Simulation summary

Task: estimate the PET-OMat-S (machine-learned potential) result for Y₂CoCuC in P4/mmm.
Answer: bulk modulus 109 GPa

Task: estimate the SevenNet-l3i5+D3(BJ) (machine-learned potential) result for Rb₂KNbO₄ in I4̄2m.
Answer: bulk modulus 35 GPa

Q: What does PET-OMat-S (machine-learned potential) give for CoCu8 in I4/mmm?
A: The bulk modulus is 147 GPa.

Task: estimate the PBEsol+D3(BJ)-ATM result for CdZn₃S₃Se in Pmm2.
Answer: bulk modulus 75 GPa

Task: estimate the DFT (PBEsol) result for Pd₄Al₃In₅ in P4̄3m.
Answer: bulk modulus 101 GPa

Task: estimate the DFT (PBEsol) result for Ni₆Au₃Zn₂Cu in C2/m.
Answer: bulk modulus 190 GPa

Q: What does SevenNet-0 (machine-learned potential) give for NiAgIn in Imma?
A: The bulk modulus is 83 GPa.

Task: estimate the MACE-MPA-0 (machine-learned potential) result for SnZnS₂ in R3̄m.
Answer: bulk modulus 69 GPa

Task: estimate the DFT (r2SCAN) result for ScAgSe₂ in P3̄m1.
Answer: bulk modulus 69 GPa

Q: What does PET-OMAD-S (machine-learned potential) give for Y₂CuGa₃ in Cm?
A: The bulk modulus is 77 GPa.

Q: What does r²SCAN+rVV10 give for Ga₂Ge₂TeS in P2/m?
A: The bulk modulus is 35 GPa.

Task: estimate the AM05 result for CsLiTeO4 in F-43m.
Answer: bulk modulus 29 GPa